Simulation summary

Q: What does rev-vdW-DF2 give for the band of the Si-Br stretch of Br bonded to Si (mixed with the motion of the slab's own bonds; 8 modes per cell) on Br-terminated Si(100)-(2×1) (one Br per dimer atom) (computational cell 1.2 nm² in area)?
A: The avg. bond length (stretching bonds) is 2.239 Å.

Task: estimate the rev-vdW-DF2 result for the band of the O-H stretch of OH bonded to Si (2 modes per cell) at the reacting site before the step O-H* + SiPh(OMe)3 → O-SiPh(OMe)2* + MeOH on amorphous SiO2 with a surface OH density of 4.1 nm⁻² (computational cell 1.5 nm² in area) (remark: one small patch, and a learned potential made the glass).
Answer: avg. bond length (stretching bonds) 0.970 Å